Computed values

Compound; Symmetry; System; Theory; Remark; Result
corundum (Al2O3); -; Si_Al-V_O associate, charge -2, spin 1/2, about C1 symmetry, nucleus: O with 4 Al at 1.85 to 1.97 Å, 2.96 Å from the atom with the most spin; r²SCAN on HSE06 geometries; in a test radical the isotropic part was over 25% off the all-electron value; "isotropic ¹⁷O hyperfine constant A_iso -36.6 MHz; A_dip(¹⁷O) (A∥ = A_iso + 2A_dip) -3.45 MHz"
bixbyite In2O3; -; N_i, charge +1, spin 1, about C1 symmetry, nucleus: O with 1 N at 1.25 Å and 2 In at 2.19 to 2.36 Å, part of the defect, 1.25 Å from the atom with the most spin; r²SCAN on HSE06 geometries; in a test radical the isotropic part was over 25% off the all-electron value; "isotropic ¹⁷O hyperfine constant A_iso -41.1 MHz; A_dip(¹⁷O) (A∥ = A_iso + 2A_dip) 28.3 MHz"
m-HfO2; -; N_i-N_i associate, charge +1, spin 1/2, about C1 symmetry, nucleus: O with 1 N at 1.44 Å and 3 Hf at 2.13 to 2.33 Å, 2.17 Å from the atom with the most spin; DD-PBE0 on HSE06 geometries; this charge is never the stable one; "isotropic ¹⁷O hyperfine constant A_iso -11.4 MHz; A_dip(¹⁷O) (A∥ = A_iso + 2A_dip) -19.8 MHz; ¹⁷O C_Q -12.3 MHz; Voronoi spin population of the atom 0.095 electrons"
low quartz (SiO2); -; Zr_Si-H_i associate, charge 0, spin 1/2, about C1 symmetry, nucleus: O with 1 H at 0.98 Å, 1 Si at 1.67 Å and 1 Zr at 2.19 Å, 2.19 Å from the atom with the most spin; DD-PBE0 on HSE06 geometries; this charge is never the stable one; "isotropic ¹⁷O hyperfine constant A_iso -72.6 MHz; A_dip(¹⁷O) (A∥ = A_iso + 2A_dip) -2.01 MHz; ¹⁷O C_Q -7.04 MHz; Voronoi spin population of the atom 0.068 electrons"
ZnO; -; Al_Zn-V_Zn associate, charge +1, spin 1, about Cs symmetry, nucleus: O with 4 Zn at 1.95 to 1.98 Å, 3.03 Å from the atom with the most spin, mean of 2 alike; DD-PBE0 on HSE06 geometries; -; "isotropic ¹⁷O hyperfine constant A_iso -1.68 MHz; A_dip(¹⁷O) (A∥ = A_iso + 2A_dip) -2.84 MHz; ¹⁷O C_Q -0.60 MHz; Voronoi spin population of the atom 0.030 electrons"
monoclinic ZrO2; P2_1/c; Si_Zr, charge -1, spin 1/2, about C1 symmetry, nucleus: O with 1 Si at 1.67 Å and 2 Zr at 2.12 to 2.20 Å, 1.67 Å from the atom with the most spin; PBEsol on HSE06 geometries; -; "isotropic ¹⁷O hyperfine constant A_iso -47.5 MHz; A_dip(¹⁷O) (A∥ = A_iso + 2A_dip) -8.87 MHz; ¹⁷O C_Q -2.62 MHz; Voronoi spin population of the atom 0.057 electrons"
sinoite (Si2N2O); -; P_Si-H_i associate, charge -1, spin 1/2, about C1 symmetry, nucleus: O with 1 P at 1.63 Å and 1 Si at 1.64 Å, 1.63 Å from the atom with the most spin; PBEsol on HSE06 geometries; this charge is never the stable one; "isotropic ¹⁷O hyperfine constant A_iso -3.11 MHz; A_dip(¹⁷O) (A∥ = A_iso + 2A_dip) -9.25 MHz; ¹⁷O C_Q -4.93 MHz; Voronoi spin population of the atom 0.060 electrons"
rutile SnO2; P42/mnm; C on O's site, charge -1, spin 1/2, about C2v symmetry, nucleus: O with 3 Sn at 2.04 to 2.11 Å, 3.0 Å from the atom with the most spin, mean of 4 alike; HSE06; -; "isotropic ¹⁷O hyperfine constant A_iso -1.51 MHz; A_dip(¹⁷O) (A∥ = A_iso + 2A_dip) -1.48 MHz; ¹⁷O C_Q 6.49 MHz; η_Q 0.33; Voronoi spin population of the atom 0.007 electrons; PAW-sphere p spin population of the atom 0.005 electrons"